Calculated properties

HSE06 predicts that an O dangling bond (backed by one Si) near the interface of SiO2 on Si0.75Ge0.25(001) strained to Si (5.4 Å into the amorphous SiO2 from interface 1) (remark: one site in one model; one charge is only metastable; a charge may be bound only by the small cell; has a partly filled orbital; this method missed its lab check) has a position of the vertical 0 → -1 level above the top of the valence band of Si0.75Ge0.25 of -0.15 eV, a reorganisation energy released in charge state -1 after vertical charge transition from 0 of 0.26 eV and a configuration-coordinate difference ΔQ between the 0 and -1 charge states of 1.0 amu^½ Å.